compound, system, theory, atomic-sphere magnetic moment of the SiHF group at t = 212.54 fs [μB], atomic-sphere magnetic moment of the SiHF group at t = 275.54 fs [μB], atomic-sphere magnetic moment of the SiHF group at t = 340.04 fs [μB]
"Si0.5Ge0.5(100)-(2×1), with one H on each dimer atom, then modified (added HF: 3.3 per nm²)", "recoil ejection of SiHF from the surface, kick along the outward normal to the group SiHF as a whole, which has 2 Si-Ge bonds to the surface and whose Si lies 3.13 Å below the highest atom, 1.22 nm² cell at 0 K, one trajectory after a recoil of 5.479 eV", r²SCAN molecular dynamics, 0.00, 0.00, 0.00